DFT results

Compound; Symmetry; System; Functional; Remark; Result
Mg1 O2 Zn1; R-3m, No. 166; -; DFT-r2SCAN; -; "cell parameter a 3.001 Å; unit-cell parameter c 14.63 Å; calculated density 5.315 g/cm³; ⟨d_NN⟩ 2.107 Å; shortest Zn–neighbor distance in the first coordination shell 2.141 Å; longest Zn bond length in the first coordination shell 2.141 Å"
Al2 As4 In4 N1 Sb1; Pm, No. 6; uniaxial strain ∥ [100]: +1%; DFT (LDA); -; "strain energy 0.618 meV/atom; uniaxial stress σ (positive in tension) 0.838 GPa"
Cs2Au2Zn2Te3Se; Cm; -; PET-MAD-S 1.6 (machine-learned potential); -; bulk modulus B_0 18 GPa
IrRuGe4; P4/mmm; -; SCAN; -; calculated bandgap energy 0.0 eV
Ag2 Cd1 Ir4 Mg5; I4/mmm, No. 139; -; DFT-r2SCAN; -; "calculated density 10.54 g/cm³; ⟨d_NN⟩ 2.696 Å; cell parameter a 4.538 Å; unit-cell parameter c 18.64 Å; mean interatomic distance between magnesium and its 14 nearest neighbouring atoms 2.937 Å; mean interatomic distance between cadmium and its 14 nearest neighbouring atoms 2.918 Å"
In2 N7 Sc3 Y2; R3m, No. 160; biaxially strained by -1.5% in the (0001) plane; DFT-PBEsol; -; "strain energy 7.595 meV/atom; ⟨σ_∥⟩ (tension positive) -6.676 GPa"
Au3 Cu1; I4/mmm, No. 139; (100) in-plane biaxial strain of +2.4%, no out-of-plane cell relaxation; DFT-PBEsol; -; lowest Γ-point phonon frequency excluding acoustic modes (imaginary reported as negative) 66.88 1/cm
alpha-copper gallium oxide; -; -; DFT-PBEsol; -; lowest Γ-point phonon frequency excluding acoustic modes (imaginary reported as negative) 130.1 1/cm
Ta1 W1; P4/nmm, No. 129; -; rSCAN; -; "DOS within ~0.2 eV of E_F 0.617 states/eV per atom; average electron speed at the Fermi level 6.993 10⁵ m/s"
mercurous nitrite; P2_1/c, No. 14; under 3 GPa pressure; PET-MAD-S 1.6+D3(BJ) (machine-learned potential); without LO-TO splitting; ω_max(Γ) 1430 1/cm
Hf1 Pt1 S1 Se3; Pm, No. 6; -; HSE06+D3(BJ); doubtful; electron effective mass m* 0.38 mₑ
Cl6 K1 Li1 Pd1; P312, No. 149; biaxially strained by -0.8% in the (11-20) plane; DFT-r2SCAN; without LO-TO splitting; ω_max(Γ) 347 1/cm
Ca2 S1 Se2 Sr1; Immm, No. 71; -; DFT-PBEsol; -; "relative permittivity ε_r (electronic contribution, averaged over directions) 5.510; direction-averaged n(0) 2.347"
K2 O3 Pd1; C2/m, No. 12; -; DFT-r2SCAN; -; mean distance between the potassium site and the 6 closest atoms 2.632 Å
Ag5 Cu1; Pmmm, No. 47; -; DFT-r2SCAN; -; volume per atom 16 Å³/atom
Ag2 Se3 Si1; Imm2, No. 44; -; DFT-PBEsol; -; calculated bandgap energy 0.0 eV